Calculated properties

When the gas-phase reaction Nb(NtBu)Cl3 → Nb(NtBu)Cl2 + Cl is calculated with CCSD(T)//PBE0-D3(BJ) (remark: not checked against measurements), the bond dissociation enthalpy at 298 K is 438.0 kJ mol⁻¹. When the gas-phase reaction ZrCl4(thf) → ZrCl4 + THF (thf: tetrahydrofuran) is calculated with ωB97M-V//PBE0-D3(BJ) (remark: not checked against measurements), the bond dissociation enthalpy at 298 K is 92.3 kJ mol⁻¹, the Δ_rG (298 K, 1 bar) is 45 kJ mol⁻¹, the Δ_rG (500 K, 1 bar) is 12 kJ mol⁻¹ and the Δ_rG (700 K, 1 bar) is -20 kJ mol⁻¹. We ran CCSD(T)//PBE0-D3(BJ) on the gas-phase reaction AlF3(NMe3) → AlF3 + NMe3 and found that its bond dissociation enthalpy at 298 K is 191.2 kJ mol⁻¹. We ran CCSD(T)//PBE0-D3(BJ) on the gas-phase reaction NbF5(OMe2) → NbF5 + Me2O (remark: not checked against measurements) and found that its bond dissociation enthalpy at 298 K is 104.6 kJ mol⁻¹. When the gas-phase reaction Hf(NMe2)3(Me-amd) → Hf(NMe2)3 + Me-amd (Me-amd: N,N'-dimethylacetamidinato) is calculated with PBE0-D3(BJ) (remark: not checked against measurements), the bond dissociation enthalpy at 298 K is 451.2 kJ mol⁻¹ and the ΔS of reaction at T = 298 K and p = 1 bar is 194 J/(mol K). When the gas-phase reaction SnH2(OH2) → SnH2 + H2O is calculated with CCSD(T)//PBE0-D3(BJ) (remark: not checked against measurements), the bond dissociation enthalpy at 298 K is 45.0 kJ mol⁻¹. When the gas-phase reaction Si5H12 → Si(SiH3)3 + SiH3 is calculated with ωB97M(2)//PBE0-D3(BJ), the bond dissociation enthalpy at 298 K is 309.0 kJ mol⁻¹. When the gas-phase reaction HfCl2(NMe2)2 → HfCl(NMe2)2 + Cl is calculated with ωB97M(2)//PBE0-D3(BJ) (remark: not checked against measurements), the bond dissociation enthalpy at 298 K is 529.5 kJ mol⁻¹. We ran PBE0-D3(BJ) on the gas-phase reaction HfHCl3 → HfHCl2 + Cl (remark: not checked against measurements) and found that its bond dissociation enthalpy at 298 K is 518.4 kJ mol⁻¹ and its ΔS of reaction at T = 298 K and p = 1 bar is 144 J/(mol K). When the gas-phase reaction Sc(triaz)3 → Sc(triaz)2 + triaz (triaz: 1,3-diisopropyltriazenido) is calculated with ωB97M(2)//PBE0-D3(BJ) (remark: not checked against measurements; the functionals disagree widely), the bond dissociation enthalpy at 298 K is 475.6 kJ mol⁻¹. We ran CCSD(T)//PBE0-D3(BJ) on the gas-phase reaction Al(NMe2)2(OiPr) → Al(NMe2)2 + OiPr (remark: not checked against measurements) and found that its bond dissociation enthalpy at 298 K is 492.6 kJ mol⁻¹. We ran PBE0-D3(BJ) on the gas-phase reaction Ru(PhEt)(chd) → Ru(chd) + PhEt (PhEt: ethylbenzene, chd: 1,3-cyclohexadiene) (remark: not checked against measurements) and found that its bond dissociation enthalpy at 298 K is 305.6 kJ mol⁻¹ and its ΔS of reaction at T = 298 K and p = 1 bar is 197 J/(mol K). We ran r²SCAN-D4//PBE0-D3(BJ) on the gas-phase reaction Ir(MeCp)(cod) → Ir(MeCp) + cod (cod: 1,5-cyclooctadiene) (remark: not checked against measurements) and found that its bond dissociation enthalpy at 298 K is 493.4 kJ mol⁻¹. We ran ωB97M-V//PBE0-D3(BJ) on the gas-phase reaction Sb(NMe2)2 → Sb(NMe2) + NMe2 (remark: not checked against measurements; a ground state's spin is unsure) and found that its bond dissociation enthalpy at 298 K is 203.2 kJ mol⁻¹, its Δ_rG (298 K, 1 bar) is 148 kJ mol⁻¹, its Δ_rG (500 K, 1 bar) is 110 kJ mol⁻¹ and its Δ_rG (700 K, 1 bar) is 72 kJ mol⁻¹. When the gas-phase reaction ZnMeCl → ZnCl + Me is calculated with ωB97M(2)//PBE0-D3(BJ) (remark: the same calculation in ωB97M-V missed its lab check), the bond dissociation enthalpy at 298 K is 319.8 kJ mol⁻¹. We ran ωB97M-V//PBE0-D3(BJ) on the gas-phase reaction SiCl3(SH) → SiCl3 + SH (remark: not checked against measurements) and found that its bond dissociation enthalpy at 298 K is 378.7 kJ mol⁻¹, its Δ_rG (298 K, 1 bar) is 334 kJ mol⁻¹, its Δ_rG (500 K, 1 bar) is 303 kJ mol⁻¹ and its Δ_rG (700 K, 1 bar) is 273 kJ mol⁻¹.